First-principles data

Na₃MgAs in #164 was studied in r²SCAN, where its density equals 2.15 g/cm³, its energy above competing phases equals 142 meV/atom, its cohesive energy equals 1.90 eV/atom and its states at Fermi level equals 0.15 per eV per atom.